First-principles data

formula & space group & case & method & remark & result \\
\hline
wurtzite AlN & - & C-Mg pair (C_N–Mg_Al), charge -1, spin 1/2, about C3v symmetry, nucleus: N with 4 Al at 1.88 to 1.92 Å, 2.94 Å from the atom with the most spin, mean of 3 alike & DD-PBE0 on HSE06 geometries & - & isotropic ¹⁴N hyperfine coupling a 6.76 MHz; axial ¹⁴N hyperfine coupling b (A∥ = a + 2b) 2.15 MHz; quadrupole coupling eQVzz/h of ¹⁴N 0.12 MHz; net spin on the atom (in its Voronoi cell) 0.039 electrons \\
Mo1 P1 & P-6m2 & interstitial O (O_i) diffusion, near-isotropic diffusion, value for the slowest direction & r2SCAN+rVV10 + harmonic transition-state theory on rescaled r2SCAN geometries and vibrations & not checked against measurements & log10 of the diffusivity in m²/s (100 °C) -37.8; log10 of the diffusivity in m²/s (400 °C) -23.5; log10 of the diffusivity in m²/s (800 °C) -16.8; activation energy of diffusion (Arrhenius slope at 400 °C) 2.39 eV; log10 of the diffusion prefactor D0 in m²/s (400 °C) -5.6 \\
hexagonal BN & - & Al-B pair (Al_B–B_N), at the measured lattice, charge +1, spin 1/2, about Cs symmetry, nucleus: N with 3 B at 1.45 Å, 3.13 Å from the atom with the most spin & DFT-HSE06 & - & principal ¹⁴N hyperfine value (smallest in size) 1.50 MHz; principal ¹⁴N hyperfine value (middle in size) 1.56 MHz; principal ¹⁴N hyperfine value (largest in size) 4.06 MHz; core-polarization part of the isotropic ¹⁴N hyperfine coupling -0.71 MHz \\
TS2 of aqueous Si-N scission by OH⁻ (silicon nitride modeled as the cluster SiF3-NHSiH3) & - & 4 further explicit waters, etchant at 1 mol/L, associative path; at this point: H transfer & ωB97M-V/SMD//B3LYP-D4 & - & Si-N Wiberg bond order (bond to the leaving group) 0.51; intrinsic atomic orbital charge on the central Si 1.98 e; intrinsic atomic orbital charge on the leaving N -1.04 e \\
the aqueous oxidation of the Si-P bond of SiH2(OH)-PH2 (a cluster model of phosphorus-doped silicon) by H2SO5 & - & 3 further explicit waters, etchant at 1 mol/L, its parts already together, multistep oxidation & LC-ωPBE-D3(BJ)/SMD//B3LYP-D4 & this method missed its lab check; in ωB97M-V/SMD it lies below a neighboring minimum, so is no barrier from that side & Gibbs energy of the second transition state relative to the separated reactants (2 H transfers, 25 °C) -341.1 kJ/mol; Gibbs energy of the fourth transition state relative to the separated reactants (Si-P breaks, 25 °C) -350.3 kJ/mol \\
zinc-blende InP & F-43m & Re on In's site, net spin 1 μB at charge +1 and 0 μB at charge 0 & DFT-HSE06 & such values missed their lab check & relaxation energy (charge +1, from the geometry of charge 0) 0.10 eV; Huang Rhys factor (charge +1, from the geometry of charge 0) 4.7; effective phonon energy (charge +1, along the +1/0 configuration coordinate) 18 meV; relaxation energy (charge 0, from the geometry of charge +1) 0.10 eV; Huang Rhys factor (charge 0, from the geometry of charge +1) 4.6; effective phonon energy (charge 0, along the +1/0 configuration coordinate) 18 meV \\
sapphire (Al2O3) & - & C-Mg pair (C_Al–Mg_Al), charge +3, spin 3/2, about C1 symmetry, nucleus: O with 4 Al at 1.88 to 2.07 Å, 4.59 Å from the atom with the most spin & DFT-HSE06 & the ground state is unsure & principal ¹⁷O hyperfine value (smallest in size) 2.32 MHz; principal ¹⁷O hyperfine value (middle in size) 2.39 MHz; principal ¹⁷O hyperfine value (largest in size) -39.2 MHz; core-polarization part of the isotropic ¹⁷O hyperfine coupling 11.6 MHz \\
InGaZnO4 in the amorphous phase & - & O atom (neighbours Ga at 1.86 Å (which has 4 O), Ga at 1.88 Å (4 O), Zn at 2.00 Å (3 O); 3.09 Å from the defect) at an O vacancy holding one H (charge 0; as H on metal; the missing O was bonded to 1 Ga and 2 Zn; nearest metals Zn at 1.8 Å, Ga at 1.9 Å, Zn at 2.0 Å, Zn at 2.7 Å and Zn at 3.3 Å) & LAK on r2SCAN geometries & a learned potential made the glass; it may ionize in a larger cell; this form is never the stable one in HSE06 & net s spin on the atom (in its PAW sphere) 0.004 electrons; net p spin on the atom (in its PAW sphere) 0.040 electrons \\
amorphous In-Ga-Zn oxide (In:Ga:Zn = 3:1:1) & - & O atom (bonded to 2 Ga and 1 Zn; 2.88 Å from the defect) at an O vacancy holding one H (charge -1; as H on metal; the missing O was bonded to 2 In and 2 Zn; nearest metals Zn at 1.7 Å, Zn at 1.9 Å, In at 2.4 Å, Zn at 2.5 Å and Ga at 3.2 Å) & HSE06 on r2SCAN geometries & such values missed their lab check; a learned potential made the glass; it may ionize in a larger cell; metals trap two of the electrons, and in HSE06 such forms are almost never as stable as charge +1; includes a lasting rearrangement of the glass & quadrupole coupling C_Q of ¹⁷O 4.56 MHz \\
gaseous NFBr & - & name: bromofluoronitrogen & binary-encounter-Bethe (BEB) theory on G0W0 levels//ωB97X-D3(BJ) & not checked against measurements & total electron-impact ionization cross section at 100 eV 6.59 Å²; total electron-impact ionization cross section at 200 eV 5.45 Å²; total electron-impact ionization cross section at 500 eV 3.32 Å²; total electron-impact ionization cross section at 1000 eV 2.04 Å² \\
Hf1 O4 Zr1 & P21 & Ag interstitial (Ag_i), atomically ordered alloy, each species in equilibrium with its pure elemental phase & DFT-HSE06 & a lower state may be missing; not checked against measurements & formation energy with Fermi level in mid gap 5.80 eV; most stable charge with Fermi level in mid gap 1 e; formation energy with Fermi level at valence band top (charge +3) 0.83 eV; formation energy with Fermi level at valence band top (charge +2) 1.64 eV; formation energy with Fermi level at valence band top (charge +1) 2.93 eV \\
ZrCpCl3 adsorbed on Si-terminated ZrSi2(021) (axes c < a < b) & - & - & optB88-vdW//rev-vdW-DF2 & the same calculation in rev-vdW-DF2 missed its lab check & adsorption energy (negative if bound) -1.60 eV; formation energy (against Zr(s), CH4(g), HCl(g) and H2(g)) -1.46 eV \\
Pb adatom on W(100) & - & - & transition-state theory on RPBE with r2SCAN+rVV10's prefactor & the same calculation in r2SCAN+rVV10 missed its lab check on barriers & rate per path of hopping in the easiest direction (25 °C) 44 s⁻¹; rate per path of hopping in the easiest direction (100 °C) 6700 s⁻¹; rate per path of hopping in the easiest direction (250 °C) 2.1e+06 s⁻¹; rate per path of hopping in the easiest direction (400 °C) 4.9e+07 s⁻¹ \\
splitting of surface-bound Ta(CH3OH)(CH3O)(NH2) into surface-bound Ta(CH3O)(NH2) and CH3OH on the nitrogen-terminated (10-11) face of the epsilon phase of TaN & - & - & harmonic transition-state theory on RPBE//rev-vdW-DF2 & - & log10 of the forward rate constant in s⁻¹ (200 °C) 11.4; log10 of the forward rate constant in s⁻¹ (300 °C) 11.9; log10 of the forward rate constant in s⁻¹ (400 °C) 12.3; log10 of the backward rate constant in s⁻¹ (300 °C, per site at unit coverages) 6.9 \\
cubic BAs & F-43m & Rh on B's site & DFT-r2SCAN & - & distance from the Rh atom to its nearest neighbour, As (charge +1) 2.28 Å; displacement of the Rh atom from the lattice site (charge +1) 0.07 Å \\
oxygen-vacancy–hydrogen complex near the interface of an amorphous Al2O3 film on amorphous InGaZnO4 & - & in the amorphous Al2O3, 0.4 Å away from interface 2 & DFT-r2SCAN & one site in one model; the defect moves or rebonds away from this site; an unsure charge correction; a lower structure may be missing; the passivant doesn't stay bonded at the defect; includes a wider rearrangement of the stack; not checked against measurements & binding energy (positive if bound) relative to a free H atom (charge +2 before and after) 0.61 eV \\